Os2TiAl (No. 225) was studied in r²SCAN, where its formation energy equals -0.66 eV/atom. Within r²SCAN, Cu2MgHfO4 (P2/m) is found to have a net magnetization of 0.00 μB per atom.